First-principles data

At the PBEsol with a finer k-mesh on r²SCAN+rVV10 geometries level, a shorted capacitor of polar (Pca21) Hf0.5Zr0.5O2 (111) between Ru(0001) electrodes (6 cation planes thick, ordered alloy, hcp Ru strained to fit the film, abrupt single-domain model, polarization counted from cubic fluorite, with Al in place of the metal of the electrode's first plane at its top interface) (remark: not checked against measurements) shows an energy difference between polarization states (up minus down) of 0.27 J m-2. At the PBEsol with a finer k-mesh on r²SCAN+rVV10 geometries level, a shorted capacitor of polar (Pca21) Hf0.5Zr0.5O2 (111) between Rh(111) electrodes (6 cation planes thick, ordered alloy, fcc Rh strained to fit the film, abrupt single-domain model, polarization counted from cubic fluorite, with 1/2 F added for each outermost cation at its top interface) (remark: not checked against measurements) shows an energy difference between polarization states (up minus down) of -0.11 J m-2. At the PBEsol with a finer k-mesh on r²SCAN+rVV10 geometries level, an orthorhombic (Pca2_1) Hf₀.₅Zr₀.₅O₂(001) ferroelectric capacitor with N-terminated TiN(111) electrodes at zero bias (8 cation planes thick, ordered alloy, rock-salt TiN strained to fit the film, abrupt single-domain model, polarization counted from cubic fluorite, with 1 O added for each outermost cation at its top interface) (remark: not checked against measurements; an electrode reconstructed) shows an energy difference between polarization states (up minus down) of 0.06 J m-2.